First-principles data

When Mo incorporated on the Si sublattice in GeSi3 (P-4m2) (an ordered alloy, on the 1c site with 4 Si neighbours at a mean 2.36 Å) is calculated with DD-RSH-CAM (remark: this method missed its lab check), the only stable charge is 0.00 e.
When B incorporated on the Al sublattice in GaAlSb2 (P-4m2) (an ordered alloy) is calculated with DD-RSH-CAM, the only stable charge is 0.00 e.
When vanadium incorporated on the Ge sublattice in Ge4Se3S (P-1) (an ordered alloy, on the 2i site with 1 S + 2 Se neighbours at a mean 2.53 Å) is calculated with HSE06 hybrid DFT (remark: this method missed its lab check), the only stable charge is 0.00 e.
When Li at an interstitial site in Mg3CdTe4 (P-43m) (an ordered alloy) is calculated with r2SCAN+rVV10 with HSE06 band edges (remark: the carriers may be the host's own; a lower state may be missing; a further charge may be stable), the only stable charge is 1 e.